- bare α-Al2O3(0001), surface Al atom (bonded to 5 O; 1.5 Å below the adsorbate-free surface's top heavy atom) beside intact adsorbed dicobalt hexacarbonyl tert-butylacetylene, coverage 0.73 per nm²: PBEsol ΔSCF on r²SCAN+rVV10 geometries (remark: its lab check passed, but had no case like this; its calibration, in a metal, may not carry over; a bond of the surface opens) core-level Al 2p3/2 binding energy (from the vacuum level of the adsorbate-free surface, calibrated to one measured line) 78.57 eV
- clean Al(111) surface, surface Al atom (bonded to 8 Al, and to O of the adsorbate; level with the adsorbate-free surface's top heavy atom; one of 2 alike) beside the adsorbed product of the step OMe* → O* + CH3* (earlier: OMe is adsorbed alone), coverage 0.91 per nm²: RPBE ΔSCF on r²SCAN+rVV10 geometries (remark: its lab check passed, but had no case like this; the product may have lower forms) core-level Al 2p3/2 binding energy (from the Fermi level, calibrated to one measured line) 73.10 eV, core-level Al 2p3/2 binding-energy shift (relative to the substrate's own line) 0.46 eV